{"formula": "monoclinic ordered Ge₀.₅Si₂.₅N₄", "sg": "Pm", "case": "Bi-on-Si substitution (Bi_Si) (site 5 of 5), sublattice concentration 1/15", "xc": "DFT (PBE)", "net spin moment of the cell [μB]": 1, "largest spin moment on one atom [μB]": 0.153}
{"formula": "β-Si₃N₄", "sg": "P6₃/m", "case": "B-on-Si substitution (B_Si), sublattice concentration 1/12", "xc": "DFT (PBEsol)", "remark": "doubtful: the moment doesn't fit the electron count, so bands are partly filled on this k-mesh", "net spin moment of the cell [μB]": 0.854, "largest spin moment on one atom [μB]": 0.173}
{"formula": "rhombohedral CrCl₃", "case": "neutral Cl monovacancy (V_Cl), periodic cell with 32 atoms", "xc": "DFT-LDA", "net spin moment of the cell [μB]": 25, "largest spin moment on one atom [μB]": 3.539}
{"formula": "monoclinic H₄CdZnO₄", "sg": "P2/m", "case": "Cu-on-Zn substitution (Cu_Zn), sublattice concentration 1/4", "xc": "r2SCAN+D3(BJ)", "net spin moment of the cell [μB]": 1, "largest spin moment on one atom [μB]": 0.678}
{"formula": "orthorhombic VW₂NbS₈", "sg": "Pmm2", "case": "Cl-on-S substitution (Cl_S) (site 3 of 4), sublattice concentration 1/16", "xc": "PBE+D3(BJ)", "remark": "doubtful", "net spin moment of the cell [μB]": 0.876, "largest spin moment on one atom [μB]": 0.246}
{"formula": "cubic CsAlO₂", "sg": "Fd3̄m", "case": "N-on-O substitution (N_O), sublattice concentration 1/16", "xc": "r2SCAN meta-GGA", "net spin moment of the cell [μB]": 1, "largest spin moment on one atom [μB]": 0.546}
{"formula": "orthorhombic In₂Ga₂AlN₅", "sg": "Imm2", "case": "C-on-N substitution (C_N) (next to 2 Al and 2 In), 10% C doping", "xc": "DFT-LDA", "remark": "doubtful", "net spin moment of the cell [μB]": 0.002, "largest spin moment on one atom [μB]": 0.001}
{"formula": "trigonal MgZn₂O₃", "sg": "P3m1", "case": "Li-on-Mg substitution (Li_Mg) (site 1 of 2), sublattice concentration 1/6", "xc": "PBE0", "remark": "doubtful", "net spin moment of the cell [μB]": 0.114, "largest spin moment on one atom [μB]": 0.023}
{"formula": "trigonal Na₁₄Mn₂O₉", "sg": "P3̄", "case": "H-on-O substitution (H_O) (site 3 of 3), sublattice concentration 1/9", "xc": "DFT (PBEsol)", "remark": "doubtful: the moment doesn't fit the electron count, so bands are partly filled on this k-mesh", "net spin moment of the cell [μB]": 9.886, "largest spin moment on one atom [μB]": 4.103}
{"formula": "calcite-type ScBO₃", "case": "N-on-O substitution (N_O), 8.33% N doping", "xc": "DFT (PBE)", "net spin moment of the cell [μB]": 1, "largest spin moment on one atom [μB]": 0.403}
{"formula": "trigonal GaAl₅N₆", "sg": "P31m", "case": "O-on-N substitution (O_N) (site 2 of 3), sublattice concentration 1/18", "xc": "r2SCAN meta-GGA", "net spin moment of the cell [μB]": 0.999, "largest spin moment on one atom [μB]": 0.283}
{"formula": "orthorhombic TlGeI₃", "sg": "Cmcm", "case": "neutral Ge-on-I antisite defect (Ge_I) (site 2 of 2), periodic cell with 30 atoms", "xc": "DFT (PBE)", "net spin moment of the cell [μB]": 1, "largest spin moment on one atom [μB]": 0.194}
{"formula": "Al4P3As", "sg": "Pm", "case": "neutral P interstitial, 32-atom cell", "xc": "DFT (PBEsol)", "remark": "doubtful", "net spin moment of the cell [μB]": 0.333, "largest spin moment on one atom [μB]": 0.040}
{"formula": "trigonal ordered WS₀.₇₅Se₁.₂₅", "sg": "P3m1", "case": "Cl-on-Se substitution (Cl_Se) (site 3 of 5), sublattice concentration 1/15", "xc": "rev-vdW-DF2", "remark": "doubtful", "net spin moment of the cell [μB]": 0.107, "largest spin moment on one atom [μB]": 0.017}
{"formula": "rutile VO₂", "case": "neutral vanadium monovacancy (v_V), periodic cell with 24 atoms", "xc": "LAK", "remark": "doubtful", "net spin moment of the cell [μB]": 3.001}
{"formula": "ZrPtS₂Se₂", "case": "I-on-S substitution (I_S) (next to 1 Pt and 2 Zr) in a sheet, 25% I doping", "xc": "DFT (PBE)", "remark": "doubtful", "net spin moment of the cell [μB]": 0.124, "largest spin moment on one atom [μB]": 0.028}
{"formula": "trigonal HfSnS₃Se", "sg": "P3m1", "case": "As-on-S substitution (As_S) (site 2 of 3), sublattice concentration 1/12", "xc": "r2SCAN+D3(BJ)", "remark": "doubtful: the moment doesn't fit the electron count, so bands are partly filled on this k-mesh", "net spin moment of the cell [μB]": 0.555, "largest spin moment on one atom [μB]": 0.125}
{"formula": "rhombohedral MgCdSSe", "sg": "R3m", "case": "As-on-S substitution (As_S), sublattice concentration 1/7", "xc": "r2SCAN meta-GGA", "net spin moment of the cell [μB]": 1, "largest spin moment on one atom [μB]": 0.317}
{"formula": "WMoS3Te", "sg": "P3m1", "case": "neutral S vacancy (site 1 of 3), 24-atom cell", "xc": "HSE06 hybrid DFT", "remark": "doubtful", "net spin moment of the cell [μB]": 0.500, "largest spin moment on one atom [μB]": 0.200}
{"formula": "orthorhombic ordered Ge₁.₅Si₁.₅N₄", "sg": "Imm2", "case": "neutral N self-interstitial (Nᵢ), periodic cell with 28 atoms", "xc": "DFT (PBEsol)", "remark": "doubtful", "net spin moment of the cell [μB]": 0.500, "largest spin moment on one atom [μB]": 0.113}
{"formula": "trigonal HfZrSnSe₆", "sg": "P3m1", "case": "As-on-Se substitution (As_Se) (site 1 of 6), sublattice concentration 1/24", "xc": "HSE06 hybrid DFT", "remark": "doubtful", "net spin moment of the cell [μB]": 1}
{"formula": "monoclinic Ga₂AlN₃", "sg": "Cm", "case": "neutral Ga monovacancy (V_Ga) (site 4 of 4), periodic cell with 24 atoms", "xc": "PBE+D3(BJ)", "net spin moment of the cell [μB]": 3, "largest spin moment on one atom [μB]": 0.627}
{"formula": "Bi₂Sb₂SeTe₂S₃", "case": "Si-on-Sb substitution (Si_Sb) (3-fold site) in a sheet, 25% Si doping", "xc": "DFT (PBE)", "net spin moment of the cell [μB]": 1, "largest spin moment on one atom [μB]": 0.145}
{"formula": "tetragonal MnS", "sg": "I4̄m2", "case": "Ga-on-Mn substitution (Ga_Mn), sublattice concentration 1/16", "xc": "r2SCAN+rVV10", "net spin moment of the cell [μB]": 4, "largest spin moment on one atom [μB]": 4.127}
{"formula": "tetragonal MnIn₂O₄", "sg": "I4₁/amd", "case": "F-on-O substitution (F_O), sublattice concentration 1/16", "xc": "r2SCAN+rVV10", "remark": "doubtful", "net spin moment of the cell [μB]": 0.038, "largest spin moment on one atom [μB]": 4.097}
{"formula": "monoclinic LaYTa₂O₈", "sg": "C2", "case": "Mo-on-Ta substitution (Mo_Ta) (site 2 of 2), sublattice concentration 1/8", "xc": "r2SCAN meta-GGA", "net spin moment of the cell [μB]": 1, "largest spin moment on one atom [μB]": 0.454}
{"formula": "tetragonal ordered In₀.₅Al₀.₅P", "sg": "P4̄m2", "case": "Ge-on-Al substitution (Ge_Al), sublattice concentration 1/8", "xc": "r2SCAN meta-GGA", "remark": "doubtful", "net spin moment of the cell [μB]": 0.179, "largest spin moment on one atom [μB]": 0.022}
{"formula": "MgO", "case": "neutral Mg monovacancy (V_Mg), periodic cell with 54 atoms", "xc": "DFT (PBE)", "net spin moment of the cell [μB]": 1.996, "largest spin moment on one atom [μB]": 0.161}
{"formula": "In4AlP5", "sg": "Cm", "case": "neutral P vacancy (site 1 of 5), 30-atom cell", "xc": "DFT-LDA", "remark": "doubtful", "net spin moment of the cell [μB]": 0.000, "largest spin moment on one atom [μB]": 0.000}
{"formula": "Mg2ZnCd3O6", "sg": "Cm", "case": "Ni substituting for Cd (site 2 of 3), 1 in 6", "xc": "DFT (PBEsol)", "net spin moment of the cell [μB]": 2.042, "largest spin moment on one atom [μB]": 1.439}
{"formula": "trigonal ordered WSe₁.₇₅Te₀.₂₅", "sg": "P3m1", "case": "neutral W monovacancy (V_W) (site 2 of 4), periodic cell with 36 atoms", "xc": "DFT (PBEsol)", "remark": "doubtful", "net spin moment of the cell [μB]": 0.349, "largest spin moment on one atom [μB]": 0.049}
{"formula": "ZnSnO2", "sg": "Pm", "case": "N substituting for O (3-fold site), 12.5% N", "xc": "DFT (PBE)", "remark": "doubtful: the moment doesn't fit the electron count, so bands are partly filled on this k-mesh", "net spin moment of the cell [μB]": 0.797, "largest spin moment on one atom [μB]": 0.140}